Computed values

Calculations on the (001) face of Al2VO5 (Cmcm) (14.3-Å-thick slab) with N12 yield an E_vac − E_F of 5.24 eV. Calculations on the (11-20) surface of TiIrGe (P-6m2) (4.2 Å film) with PBEsol yield an E_vac − E_F of 4.57 eV. Calculations on the (11-20) face of CaCu2As2 (P-3m1) (8.0-Å-thick slab) with TASK yield an E_vac − E_F of 3.96 eV. With TM, we obtain for the (10-10) face of PtNi2Al3 (P-3m1) (7.2-Å-thick slab) an E_vac − E_F of 4.58 eV. With r2SCAN, we obtain for a film with its surfaces parallel to the (001) planes of NiFe2Se4 (thickness ≈ 10 Å, Te substituted for the outermost Se) (remark: doubtful) an E_vac − E_F of 4.73 eV. With r2SCAN, we obtain for the (100) face of ScRu4Sn3 (I4/mmm) (9.0-Å-thick slab) an E_vac − E_F of 4.52 eV. Calculations on the (110) face of Pd3ZnIn2 (P4/mmm) (11.2-Å-thick slab) with r2SCAN+SOC yield an E_vac − E_F of 4.60 eV. Calculations on the (10-10) face of Ti6In2N (P-3m1) (15.3-Å-thick slab) with HSE06 yield an E_vac − E_F of 4.18 eV.